compound, space group, case, method, remark, result, measured
CsCl-type RhIn, Pm-3m, "Bi substituting for Rh, 1 in 16", LDA, -, density of electronic states g(E) within roughly 0.4 eV on either side of the Fermi level 0.543 states/eV per atom, -
6R-TaS2, R3m, "Sb substituting for S (site 1 of 4), 1 in 16", HSE06+D3(BJ), "doubtful: the cells may differ in a second way, such as a distortion that only some of them made, so their differences needn't come from the stated change", density of electronic states g(E) within roughly 0.4 eV on either side of the Fermi level 0.368 states/eV per atom, -
Sc3AsTe, #11, "(100)-oriented surface, 6.4 Å thick", r²SCAN, -, specific surface energy 0.99 J/m², -
GaAl3PAs3, #38, "neutral antisite As on the P sublattice, cell size N_atoms = 64", SCAN, -, calculated largest spacing between adjacent energy levels near the Fermi level 1.514 eV; calculated energy gap between occupied and unoccupied states 1.514 eV, -
Mg8RhAu3, #12, -, PET-MAD-S 1.6 (machine-learned potential), -, B_0 72 GPa, -
La2YNi, P4mm, "Pt substituting for Ni, 1 in 8", r²SCAN, -, density of electronic states g(E) within roughly 0.4 eV on either side of the Fermi level 1.171 states/eV per atom, -
La2PdAl6, #164, "(10-10)-oriented surface, 15.7 Å thick", HSE, -, density of electronic states g(E) within roughly 0.2 eV on either side of the Fermi level 0.452 states/eV per atom, -
ScCuOS, #129, "(100)-oriented surface, 12.6 Å thick", HSE, -, EA 2.62 eV, -
Y2SnC, #194, -, HSE, -, calculated E_g 0.00 eV, -
divanadium pentoxide, #12, "free-standing 2D crystal, number of layers: 2", rVV10, -, EA 6.96 eV, V2O5 (Pmmn): electron affinity = 6.46 eV
Ni3CuAl6, #156, -, GGA-PBEsol, -, E_f -0.54 eV/atom, -
ordered Ni2Ge0.75Si0.25, #44, "neutral vacancy on the Ni sublattice (site 2 of 5), relative to the pure elements, supercell of 36 atoms", r²SCAN, -, energy of formation 0.32 eV, -
InSiTe3, P-31m, "Lu substituting for In, 1 in 6", rVV10, -, substitution energy E_sub -2.37 eV, -
YbH2O2Cl, P21/m, "(010) surface, 3.5 Å film", r²SCAN, -, specific surface energy 0.36 J/m², -
HgZn3S3Se, #160, "neutral vacancy on the Se sublattice (next to 4 Zn), cell size N_atoms = 48", GGA-PBEsol, -, calculated largest spacing between adjacent energy levels near the Fermi level 0.612 eV; calculated energy gap between occupied and unoccupied states 0.612 eV, -
Ti3Ir2CoInGaAl, #6, -, GGA-PBEsol, -, mass per unit volume 9.884 g/cm^3; average nearest-neighbour interatomic distance 2.520 Å; cell parameter a 7.191 Å; unit-cell parameter b 2.966 Å; unit-cell parameter c 7.222 Å; β (conventional cell) 119.4 °, -
ordered Ge0.5Si0.5O2, #65, "Br atom occupying an O lattice site (next to 1 Ge and 2 Si), 1 in every 16 substituted", MACE-MPA-0 (machine-learned potential), -, substitution energy E_sub 6.07 eV, -
SrCaZnAs2, #36, "Si atom occupying an As lattice site (6-fold site), 1 in every 12 substituted", PET-MAD-S 1.6 (machine-learned potential), -, substitution energy E_sub 2.32 eV, -
caesium hydride, #187, "neutral vacancy on the H sublattice, cell size N_atoms = 36", WC, -, total spin magnetic moment of the cell 1 μB; maximum site-projected spin moment 0.125 μB, -
Na2Cu2ZrS4, #12, "(001)-oriented surface, 13.0 Å thick", r²SCAN, -, specific surface energy 0.34 J/m², -
hexagonal diplutonium trioxide, -, "neutral vacancy on the Pu sublattice, 30-atom simulation cell, O-rich chemical potentials", SevenNet-l3i5 (machine-learned potential), -, energy of formation -4.36 eV, -
Li2BaSrSb2, #164, "(11-20)-oriented surface, 4.8 Å thick", LDA, -, EA 2.64 eV, -
Nb4WSi3, #140, "(101)-oriented surface, 6.7 Å thick", r²SCAN, -, density of electronic states g(E) within roughly 0.2 eV on either side of the Fermi level 0.602 states/eV per atom, -
CsCNSe, Pnma, "(010) surface, 12.7 Å film", HSE, -, VBM depth below vacuum 5.83 eV, -
YAu2In, -, "(110)-oriented film, around 7 angstroms thick, outermost gold swapped out for copper", GGA-PBEsol, -, average nearest-neighbour interatomic distance 2.847 Å; thickness between the outermost atoms 4.771 Å; nearest-neighbour distance from a substitution site to the rest of the slab 2.770 Å, -
TaMo2ReSe8, Pmm2, -, MS-B86bl, -, density of electronic states g(E) within roughly 0.4 eV on either side of the Fermi level 0.413 states/eV per atom; spin polarization P close to the Fermi level 1.06 %; maximum site-projected spin moment 0.077 μB, -
MAX-phase niobium gallium carbide, -, -, GGA-PBEsol, -, cell parameter a 3.118 Å; unit-cell parameter c 13.47 Å, a = 3.131 Å (Cr2AlC type)
In5N3P2, R3m, "neutral P vacancy (site 1 of 2), 30-atom cell, from the pure elements", r²SCAN+SOC, doubtful: it includes the strain energy of another functional's geometry, energy of formation 0.73 eV, -
TaSn2, #181, "(0001)-oriented surface, 9.8 Å thick", r²SCAN-L, -, E_vac − E_F 4.23 eV, -
CaAuZn3, #107, "(100)-oriented surface, 8.1 Å thick", EV93, -, E_vac − E_F 3.08 eV, -
Ga2Al2P3As, P3m1, "(11-20) surface, 9.7 Å film", LDA, -, EA 4.16 eV, -
MnTi2O4, #141, "neutral vacancy on the Mn sublattice, cell size N_atoms = 28", GGA-PBEsol, -, density of electronic states g(E) within roughly 0.4 eV on either side of the Fermi level 0.494 states/eV per atom; spin polarization P close to the Fermi level -22.34 %; total spin magnetic moment of the cell 12.65 μB; maximum site-projected spin moment 3.901 μB, -